1. ZrTi3Te4P2, sheet: PBE (remark: doubtful: it includes the strain energy of another functional's geometry) mixing energy relative to isostructural Ti2Te2P and Zr2Te2P sheets 12.84 meV per atom